Compound; Case; Method; Remark; Result
the gas-phase protolysis W(CH3O)2F4 + CH3OH → W(CH3O)3F3 + HF; -; PBE0-D3(BJ)//ωB97X-D3(BJ); the same calculation in ωB97M-V missed its lab check on transition metals' reaction enthalpies; reaction enthalpy at 298 K 4.8 kJ/mol
the gas-phase insertion Co(tmeda)Cl2 + SiF2 → Co(SiClF2)(tmeda)Cl; tmeda: tetramethylethylenediamine; ωB97M-V//ωB97X-D3(BJ); this method missed its lab check on transition metals' reaction enthalpies; "reaction enthalpy at 298 K -111.0 kJ/mol; Gibbs energy of reaction at 100 °C and 1 bar -45.6 kJ/mol; Gibbs energy of reaction at 200 °C and 1 bar -27.4 kJ/mol; Gibbs energy of reaction at 300 °C and 1 bar -9.3 kJ/mol; Gibbs energy of reaction at 400 °C and 1 bar 8.7 kJ/mol"
gas-phase reaction RuCp2 + Si(OH)(OSiH3)3 → RuCp(OH) + Si(OSiH3)3(cyclo[CHCHCHCHCH]); "second reactant: a molecular model of a lone silanol; surface modeled: silica"; PW6B95-D3(BJ)//ωB97X-D3(BJ); not checked against measurements; reaction enthalpy at 298 K 353.1 kJ/mol
gas-phase reaction CH3CH2NH2 → CH2NH2 + CH3; -; ωB97M-V//PBE0-D3(BJ); not checked against measurements; reaction enthalpy at 298 K 343.1 kJ/mol
the gas-phase silylation Pt(CH3)3Cp + SiH4 → Pt(SiH3)(CH3)2Cp + CH4; -; ωB97M-V//ωB97X-D3(BJ); not checked against measurements; "reaction enthalpy at 298 K -125.4 kJ/mol; Gibbs energy of reaction at 100 °C and 1 bar -121.7 kJ/mol; Gibbs energy of reaction at 200 °C and 1 bar -120.4 kJ/mol; Gibbs energy of reaction at 300 °C and 1 bar -119.1 kJ/mol; Gibbs energy of reaction at 400 °C and 1 bar -117.7 kJ/mol"
protolytic elimination of HCl from WOCl3I + HI to form WOCl2I2 in the gas phase; -; ωB97M-V//ωB97X-D3(BJ); this method missed its lab check on transition metals' reaction enthalpies; "reaction enthalpy at 298 K 10.2 kJ/mol; Gibbs energy of reaction at 100 °C and 1 bar 13.4 kJ/mol; Gibbs energy of reaction at 200 °C and 1 bar 14.5 kJ/mol; Gibbs energy of reaction at 300 °C and 1 bar 15.6 kJ/mol; Gibbs energy of reaction at 400 °C and 1 bar 16.7 kJ/mol"
the gas-phase ligand exchange MoF5 + SiH2I2 → MoF4I + SiH2FI; -; PW6B95-D3(BJ)//ωB97X-D3(BJ); not checked against measurements; reaction enthalpy at 298 K -66.5 kJ/mol
protolysis reaction Sn(CH3)4(g) + CH3C(O)OH(g) → Sn(CH3C(O)O)(CH3)3(g) + CH4(g); -; PBE0-D3(BJ)//ωB97X-D3(BJ); -; reaction enthalpy at 298 K -86.5 kJ/mol
the gas-phase abstraction RuH2(PF3)4 + H → RuH(PF3)4 + H2; -; PW6B95-D3(BJ)//ωB97X-D3(BJ); the same calculation in ωB97M-V missed its lab check on transition metals' reaction enthalpies; reaction enthalpy at 298 K -119.8 kJ/mol
gas-phase reaction of copper N,N'-dimethylacetamidinate, Cu(Me-amd), with atomic hydrogen to form Cu(CH3NC(CH3)NCH2) and H2; Me-amd: N,N'-dimethylacetamidinate; PW6B95-D3(BJ)//ωB97X-D3(BJ); the same calculation in ωB97M-V missed its lab check on transition metals' reaction enthalpies; reaction enthalpy at 298 K -110.1 kJ/mol
gas-phase protonolysis Sb(N(CH3)2)3 + CH3OH → Sb(N(CH3)2)2(CH3O) + HN(CH3)2; -; r²SCAN-D4//ωB97X-D3(BJ); -; reaction enthalpy at 298 K -35.4 kJ/mol
gas-phase reaction Mo(CO)5 + Si(OH)(NH2)3 → MoH(OSi(NH2)3)(CO)5; "second reactant: a molecular model of a silanol on nitride; surface modeled: silicon nitride"; ωB97M-V//ωB97X-D3(BJ); "not checked against measurements; the path may end in a higher isomer of the product"; "reaction enthalpy at 298 K -15.3 kJ/mol; Gibbs energy of reaction at 100 °C and 1 bar 50.7 kJ/mol; Gibbs energy of reaction at 200 °C and 1 bar 69.4 kJ/mol; Gibbs energy of reaction at 300 °C and 1 bar 88.0 kJ/mol; Gibbs energy of reaction at 400 °C and 1 bar 106.5 kJ/mol"